At the HSE06 on r2SCAN+rVV10 geometries level, cation-codoped polar orthorhombic ZrO2 containing Lu (3.12% of cation sites) and Ta (3.12% of cation sites) (unstressed, one Zr30LuTaO64 SQS, +P to −P along the lowest unconstrained path located, 32 f.u. switched) shows a theoretical band gap (at the transition state) of 5.53 eV.

At the r2SCAN+rVV10 level, the etch step (*N)3Si(NH2) + HF(g) + NH3(g) → (*N)2SiF(NH2) + *NH + NH3(g) (HF breaking the Si-N back bond, with NH3 as the proton's relay) on amorphous Si3N4 functionalized with NH2 (4.3/nm²) and NH (4.3/nm²) (Si center with Si-N distances of 1.72, 1.75, 1.77 and 1.77 Å before reaction, 1.77 Å bond cleaved, 1.16 nm² simulation cell) (remark: its edge-sharing tetrahedra may be unusually reactive; one patch of a glass that a learned potential made; one site of one small amorphous model; the surface is metastable, as it has a lower form) shows a length of the new Si-F bond in the product of 1.60 Å and a length of the new N-H bond in the product of 1.02 Å.

At the HSE06-D3(BJ)//r2SCAN+rVV10 level, the ligand transfer F* + AlCl(CH3)2 → CH3* + AlFCl(CH3), which hands CH3 to a top Hf atom (originally bonded to 5 F and 3 O; already with 2 CH3 in place of as many F) on surface-fluorinated monoclinic HfO2(-111) (F coverage: 18.3 atoms/nm²) (1.31 nm² surface cell) (remark: r2SCAN+rVV10 missed its lab check on barriers; a higher saddle may lie on the way; a surface atom is also pulled from its site; the barrier may be largely the molecule's release from another site; the starting surface has a lower form; the surface is metastable, as it has a lower form) shows an activation barrier (from the adsorbed state) of 1.35 eV, a transition-state energy (relative to the separated reactants) of -0.14 eV, a reverse barrier (from the adsorbed products) of 1.15 eV and an overall barrier (largest rise from any state to a later one, desorption included) of 2.41 eV.

According to r2SCAN+rVV10, one Cu adatom on H-terminated Ru(0001) with H in every fcc hollow has a distance to the nearest H atom (at its lowest site) of 1.83 Å, a height above the clean surface's outermost atom (at its lowest site) of 0.96 Å, a Bader charge (at its lowest site) of 0.36 e and a magnitude of its Hirshfeld spin moment (at its lowest site) of 0.00 μB.

At the r2SCAN+rVV10 level, monoclinic (P21/c) Hf0.5Zr0.5O2 with B on 6.25% of the cation sites and compensating vacancies on 1.56% of the O sites (stress-free, one quasi-random Hf15Zr15B2O63 cell) shows a mean Born effective charge of B of 2.49 e, a mean Born effective charge of Hf of 5.17 e, a mean Born effective charge of Zr of 5.18 e and a mean Born effective charge of O of -2.54 e.

According to DFT (r2SCAN), an O atom (bonded to 2 In and 1 Ga; 3.01 Å from the defect) at an O vacancy holding one H (charge +1; as H on metal; the missing O was bonded to 3 In; nearest metals In at 2.2 Å, In at 2.2 Å, In at 3.0 Å, Zn at 3.2 Å and In at 3.7 Å) in low-density a-InGaZnO4 (ρ = 4.75 g/cm³) (remark: not checked against measurements; a learned potential made the glass; without the cell's charged background, about 0.2 eV higher per unit of positive charge; with the core hole its sign may differ) has an initial-state O 1s binding-energy shift (relative to its element's mean in the defect-free film) of 0.15 eV and an initial-state O 1s binding-energy shift (relative to the same atom without the defect) of 0.08 eV.

According to HSE06-D3(BJ)//r2SCAN+rVV10, the reaction Si2H6(g) → Si2H5* + H* (dissociative adsorption) at two neighbouring rebonded atoms at a step's foot (bare Si and bare Si) on clean Si(001)-(2×1) surface with rebonded SB step edges (4.73 nm² surface cell) (remark: r2SCAN+rVV10 missed its lab check on barriers; a structure isn't fully relaxed; the steps were kept buckled, though a level form with spins is lower in some methods) has a reverse barrier of 1.99 eV.

According to r2SCAN + transition-state theory with a kT/h prefactor, Si4O5N2/Si(001) interface with a nearby oxygen vacancy (4.7 Å into the amorphous Si4O5N2 from interface 1, total charge +1, reaction: among the atoms of Si-H-Si, a step that breaks Si-H and forms N-H) (remark: one path at one site in one model; a more direct path may be much lower; not checked against measurements) has a log10 of the zero-point-corrected forward rate per second (at 125 °C) of -22.3 and a log10 of the zero-point-corrected forward rate per second (at 400 °C) of -7.7.